PET-MAD-S 1.6 (machine-learned potential) run on CuGaPt4 [No. 12] finished: formation energy = -0.34 eV/atom
LDA run on Cl6K2RbTi [No. 148] (remark: doubtful: it includes the strain energy of another functional's geometry) finished: formation energy = -1.98 eV/atom
r2SCAN+rVV10 run on MnNb2S6 [No. 12], 2D sheet, 1 ML (remark: not the ground state) finished: formation energy = -1.04 eV/atom
LDA run on Mo5Se9Te [Cm] (remark: doubtful: it includes the strain energy of another functional's geometry) finished: formation energy = -0.63 eV/atom